Computed values

cubic Ba2YbTaO6 (space group Fm-3m, No. 225) by BLYP -> formation energy -3.14 eV per atom
magnesiochromite (magnesium chromite) by HSE -> formation energy -2.55 eV per atom [measured: formation enthalpy = -1784.1 kJ/mol (298 K)]
geikielite (magnesium metatitanate) by r²SCAN -> modulus of elasticity in shear (isotropic) 95.1 GPa, Young's modulus (isotropic average) 242 GPa, isotropic Poisson's ratio 0.274, C11 345 GPa, C12 145 GPa, C13 91.5 GPa
chalcopyrite copper indium telluride by GGA-PBEsol -> formation energy -0.22 eV per atom [measured: formation enthalpy = -107.1 kJ/mol]
mullite-type Bi2Ga4O9 by revPBE -> modulus of elasticity in shear (isotropic) 47.1 GPa, Young's modulus (isotropic average) 118 GPa, isotropic Poisson's ratio 0.253, C11 117 GPa, C12 55.5 GPa, C13 43.0 GPa
diamond-cubic Ge (space group Fd-3m) by revPBE+D3 (remark: the same as without the splitting, since it has no polar mode) -> maximum phonon frequency at Γ with the non-analytical term correction 292 1/cm [measured: zone-centre LO phonon = 299 cm⁻¹ (diamond, 298 K, bulk reference value, Raman)]
Be4Si2O7(OH)2 (space group Cmc21) by r²SCAN0 -> modulus of elasticity in shear (isotropic) 82.6 GPa, Young's modulus (isotropic average) 184 GPa, isotropic Poisson's ratio 0.111, C11 240 GPa, C12 8.3 GPa, C13 25.8 GPa
Sr2ZnSn2OS6 (space group P-421m) by r²SCAN -> atomization energy per atom 4.09 eV per atom
Mn2ZnAs2 (space group P-3m1) by r²SCAN0 (remark: in its own antiferromagnetic order) -> magnetization M 0.00 μB/atom
tetragonal Na2Ti2As2O (space group I4/mmm, No. 139) by HSE06+D3 -> volume 16.8 Å³ per atom
orpiment (diarsenic trisulfide), on the r2SCAN+rVV10 structure by G0W0 from HSE06 -> calculated lowest direct bandgap 3.43 eV [measured: As2S3 (phase not stated): smallest direct gap = 2.9 eV (single crystal, 10 K, strong direct-transition edge, optical absorption)]
rock salt silver(I) chloride (space group Fm-3m, No. 225), on the r2SCAN+rVV10 structure by r²SCAN -> high-frequency dielectric constant 4.60 [measured: electronic permittivity = 4 (table mostly at 300 K)]